DFT results

Pb(111)/polar orthorhombic hafnia-structured ZrO2(100) stack; r2SCAN+rVV10 with HSE06 band edges; ΦBn 1.23 eV